Simulation summary

Crystal & System & Functional & Remark & Lower-bound log₁₀ uptake-rate ratio, Mo(110)/hydroxylated Si$_3$N$_4$, at 250 °C & Lower-bound log₁₀ uptake-rate ratio, Mo(110)/hydroxylated Si$_3$N$_4$, at 400 °C & Lower-bound log₁₀ uptake-rate ratio, Mo(110)/hydroxylated Si$_3$N$_4$, at 550 °C & Upper limit of lg of the ratio of uptake rates, Mo(110) over hydroxylated Si$_3$N$_4$, at 250 °C & Upper limit of lg of the ratio of uptake rates, Mo(110) over hydroxylated Si$_3$N$_4$, at 400 °C & Upper limit of lg of the ratio of uptake rates, Mo(110) over hydroxylated Si$_3$N$_4$, at 550 °C \\
\hline
pristine Mo(110) against a β-Si$_3$N$_4$(0001) surface carrying 6.0 OH and 6.0 NH groups per nm² & initial uptake of MoCl5 after the inhibitor acetylacetone (enol) (100 Pa; a full layer wherever it stays), precursor pressure of 10 Pa & transition-state theory on optB88-vdW//r2SCAN+rVV10 (no better than guessing on published processes) & r2SCAN+rVV10 missed its lab check on sticking probabilities; first steps on ideal surfaces, not a film's selectivity; the limits are for a further step that takes 1 s or no time; the slab has a lower form; this approach missed its lab check on selectivity; uptake on Mo(110) is rough; uptake on hydroxylated Si3N4 may be too high & -4.6 & -3.4 & -5.3 & 4.1 & 2.6 & 2.0 \\